Formula & Case & Functional & Remark & Only stable charge state within the gap of amorphous InGaZnO4 [e] \\
\hline
hydrogen interstitial close to the amorphous SiO2/amorphous InGaZnO4 interface & d = 0.3 Å from interface 2 into a-SiO2, bonding: 1 O (q = +1), 1 In + 1 Zn (q = -1) & HISS & one site in one model; shallow levels aren't counted; its depth differs with its charge & 1 \\